First-principles data

DFT-r2SCAN run on (11-2)-oriented AgHgGaS3 surface (Cm) finished: E_surf = 0.34 J/m²
DFT-r2SCAN run on CaPd6Bi (P4/mmm), B_i defect finished: interstitial boron binding energy = 1.47 eV, relaxation volume of one B interstitial = 8.7 Å3, B-induced change in net cell magnetic moment (one atom added) = 0.00 Bohr magnetons
DFT-r2SCAN run on Cu2ZnAl (Pmm2) finished: shear modulus = 33 GPa, elastic modulus (E) = 92 GPa
DFT-r2SCAN run on Fe4Ni3 (P-1) finished: D_calc = 8.39 g/cc, formation energy ΔEcp relative to the most competing phases = 29 meV per atom, E_coh per atom = 4.72 eV/atom, density of states at the Fermi level = 0.69 per eV per atom
DFT-r2SCAN run on Ag3BiSe4 (C2/m) finished: D_calc = 7.58 g/cc, formation energy ΔEcp relative to the most competing phases = 27 meV per atom, density of states at the Fermi level = 0.36 per eV per atom
DFT-r2SCAN run on AgCuHgSnS4 (I-4), (001) surface finished: E_surf = 0.44 J/m²
r2SCAN+rVV10 run on Ag2ZnGeTe3Se (Cm) finished: shear modulus = 15 GPa, elastic modulus (E) = 42 GPa
r2SCANh run on Bi8Ga16MoS31 (P1) (remark: the magnetic order is undecided) finished: net magnetic moment μ = 0.07 μB/atom
DFT-r2SCAN run on MoNiP2 (P63/mmc) finished: D_calc = 6.72 g/cc, formation energy ΔEcp relative to the most competing phases = -30 meV per atom, E_coh per atom = 4.89 eV/atom, density of states at the Fermi level = 0.26 per eV per atom
DFT-r2SCAN run on GaSi64 (P-43m) finished: atomic volume = 20.0 Å^3/atom
DFT-PBEsol run on Zr3SiO (Cmcm), (010) surface finished: E_surf = 1.70 J/m²
DFT-r2SCAN run on (001)-oriented MgSe2O5 surface (Pbcn) finished: valence band maximum below the vacuum level = 6.25 eV
DFT-HSE06 run on BiNbO4 (Cmc21) finished: net magnetic moment μ = 0.00 μB/atom
DFT-r2SCAN run on (100)-oriented Y7BiV8O32 surface (I-4) (remark: perhaps lowered by a distortion) finished: E_surf = 1.39 J/m²
DFT-r2SCAN run on CrP (Pnma) finished: largest atom-resolved magnetic moment = 2.32 Bohr magnetons, saturation magnetic polarisation Js = 0.00 T, magnitude of the spin polarization at the Fermi level = 0.00 %, magnetic energy difference ΔE = E_other − EFM (lowest-energy other order) = -70 meV per magnetic atom
G0W0@r2SCAN (with r2SCAN's spin-orbit coupling added) run on Ag2ZnSiTe4 (I-4) finished: theoretical spin-orbit-corrected G0W0 minimum direct gap = 1.51 eV, theoretical energy difference between the lowest direct and fundamental quasiparticle gaps (G₀W₀ including spin–orbit coupling) = 0.00 eV
r2SCAN+rVV10 run on CaRe2O8 (P-3m1) finished: theoretical bandgap energy = 4.38 eV
DFT-HSE06 run on cubic Na3PSe4 (I-43m) finished: theoretical bandgap energy = 2.09 eV
DFT-r2SCAN run on GaMoN2 (P63mc) finished: D_calc = 7.42 g/cc, formation energy ΔEcp relative to the most competing phases = 383 meV per atom, E_coh per atom = 4.73 eV/atom, density of states at the Fermi level = 0.36 per eV per atom
DFT-r2SCAN run on half-Heusler ZrPdSn finished: theoretical bandgap energy = 0.56 eV
DFT (LDA) run on FeAg24Sn7 (Imm2) finished: shear modulus = 32 GPa, elastic modulus (E) = 87 GPa
DFT-HSE06 run on ZrAsTe (Immm) finished: net magnetic moment μ = 0.00 μB/atom
r2SCAN+rVV10 run on ZnSnBiAs (R3m) finished: net magnetic moment μ = 0.00 μB/atom
DFT-r2SCAN run on Mg2Rh3In (Cmmm) finished: net magnetic moment μ = 0.00 μB/atom